## B2 TbMg (110)/monoclinic V2O5 (001)
r2SCAN+rVV10 results
remark: this method failed a lab check: work of separation
work of separation: 5.12 J/m²

## orthorhombic GeSe (100)/tetragonal Sr4P2O (001)
r2SCAN+rVV10 results
work of separation: 0.94 J/m²
shortest distance across: 2.47 Å
interface dipole: 1.56 eV

## hexagonal Ho (10-10)/NaCl-type HoS (100)
r2SCAN+rVV10 results
work of separation: 1.42 J/m²
shortest distance across: 2.67 Å
contact potential: 1.10 eV

## MoSi2-type TaNi2 (110)/fcc Rh (111)
r2SCAN+rVV10 results
work of separation: 5.84 J/m²
shortest distance across: 2.56 Å
contact potential: -0.44 eV

## corundum-type Ga2O3 (01−12)–Cr (110) interface
r2SCAN+rVV10 results
remark: this method failed a lab check: a work of adhesion's change between two substrates
work of separation: 2.47 J/m²
work of adhesion (at most twice the metal's surface energy): 2.47 J/m²
contact angle: 102 degrees

## hexagonal TaB2 (10-11)/cubic In2O3 (110)
r2SCAN+rVV10 results
remark: this method failed a lab check: work of separation
work of separation: 1.76 J/m²

## trigonal Sb2Te (0001)/fcc Cu (111)
r2SCAN+rVV10 results
work of separation: 1.39 J/m²
shortest distance across: 2.67 Å
contact potential: -0.51 eV

## B1 NaI (100)/rock-salt MgO (100)
r2SCAN+rVV10 results
work of separation: 0.28 J/m²
shortest distance across: 2.55 Å
interface dipole: 0.23 eV

## trigonal Te (10-10)/orthorhombic Zn2SnO4 (010) [spinel (110)]
r2SCAN+rVV10 results
work of separation: 0.76 J/m²
shortest distance across: 2.18 Å
interface dipole: -0.09 eV

## BaF2 (111)–W (110) interface
r2SCAN+rVV10 results
remark: this method failed a lab check: a work of adhesion's change between two substrates
work of separation: 0.78 J/m²
work of adhesion (at most twice the metal's surface energy): 0.78 J/m²
contact angle: 143 degrees

## tetragonal WSi2 (110)/rhombohedral KDyS2 (10-14)
r2SCAN+rVV10 results
remark: this method failed a lab check: work of separation
work of separation: 1.04 J/m²

## BaF2 (111)–Tl (0001) interface
r2SCAN+rVV10 results
remark: this method failed a lab check: a work of adhesion's change between two substrates
work of separation: 0.32 J/m²
work of adhesion (at most twice the metal's surface energy): 0.32 J/m²
contact angle: 108 degrees

## Tl(0001) on Li2SiO3(100) (lithium metasilicate structure)
r2SCAN+rVV10 results
remark: this method failed a lab check: a work of adhesion's change between two substrates
work of separation: 0.31 J/m²
work of adhesion (at most twice the metal's surface energy): 0.31 J/m²
contact angle: 110 degrees

## Nb2C (01−12)–Cu (001) interface
r2SCAN+rVV10 results
work of separation: 3.29 J/m²
work of adhesion (at most twice the metal's surface energy): 3.29 J/m²
contact angle: 51 degrees
spacing: 1.74 Å

## Pm-3m TmMg(100) on P4/nmm SrHCl(001)
r2SCAN+rVV10 results
remark: this method failed a lab check: work of separation
work of separation: 0.52 J/m²

## P6/mmm LaGa2(10-11) on P63/mmc Ti2AlC(0001)
r2SCAN+rVV10 results
work of separation: 2.90 J/m²
shortest distance across: 2.57 Å
contact potential: -1.13 eV

## hexagonal CdSe (10-10)/monoclinic SrGeO3 (10-1)
r2SCAN+rVV10 results
work of separation: 0.51 J/m²
shortest distance across: 2.19 Å
interface dipole: 0.24 eV

## cubic CoSi (111)/hexagonal Pt2Si3 (0001)
r2SCAN+rVV10 results
work of separation: 3.31 J/m²
shortest distance across: 2.13 Å
contact potential: 0.79 eV

## Zn(0001) on B-ended NbB2(0001) (aluminium diboride structure)
r2SCAN+rVV10 results
work of separation: 1.71 J/m²
work of adhesion (at most twice the metal's surface energy): 1.15 J/m²
contact angle: 0 degrees
spacing: 2.27 Å

## rhombohedral CdCN2 (11-20)/wurtzite-stannite Cu2ZnSiS4 (010)
r2SCAN+rVV10 results
work of separation: 0.52 J/m²
shortest distance across: 2.03 Å
interface dipole: -0.80 eV

## BeAl2O4 (100)–Co (0001) interface
r2SCAN+rVV10 results
remark: this method failed a lab check: a work of adhesion's change between two substrates
work of separation: 1.73 J/m²
work of adhesion (at most twice the metal's surface energy): 1.73 J/m²
contact angle: 109 degrees

## rhombohedral CuAlO2 (01-12)/orthorhombic BaTiO3 (100)
r2SCAN+rVV10 results
work of separation: 1.69 J/m²
shortest distance across: 1.91 Å
interface dipole: 0.95 eV

## cubic ScSe (100)/tetragonal Cu2CdGeSe4 (001)
r2SCAN+rVV10 results
remark: this method failed a lab check: work of separation
work of separation: 0.73 J/m²

## SnSe (010) [Cmcm]/hexagonal Sc2O2S (0001)
r2SCAN+rVV10 results
work of separation: 0.44 J/m²
shortest distance across: 3.03 Å
interface dipole: -0.10 eV

## V-ended SrVO3 (001)–CuPd (110) interface
r2SCAN+rVV10 results
work of separation: 1.48 J/m²
work of adhesion (at most twice the metal's surface energy): 1.48 J/m²
contact angle: 104 degrees
spacing: 2.17 Å

## Fm-3m AcH2(110) on Cmcm YGe(010)
r2SCAN+rVV10 results
work of separation: 1.56 J/m²
shortest distance across: 2.30 Å
contact potential: -0.81 eV

## fluorite-type PrH2 (111)/tetragonal MgF2 (110)
r2SCAN+rVV10 results
remark: this method failed a lab check: work of separation
work of separation: 0.67 J/m²

## α2-Ti3Al (0001)/trigonal SrMg2As2 (0001)
r2SCAN+rVV10 results
remark: this method failed a lab check: work of separation
work of separation: 1.56 J/m²

## R-3m KYS2(0001) on Pnma SrY2O4(100)
r2SCAN+rVV10 results
work of separation: 0.97 J/m²
shortest distance across: 2.61 Å
interface dipole: -1.63 eV

## cubic PbSe (110)/orthorhombic Ca2SiO4 (100)
r2SCAN+rVV10 results
work of separation: 0.70 J/m²
shortest distance across: 2.41 Å
interface dipole: 2.26 eV

## cubic FeCo (110)/cubic NbN (100)
r2SCAN+rVV10 results
work of separation: 2.70 J/m²
shortest distance across: 2.22 Å
contact potential: 1.81 eV

## double-layer AlGeTe
r2SCAN+rVV10 results
remark: this method failed a lab check: work of separation
work of separation: 0.239 J/m²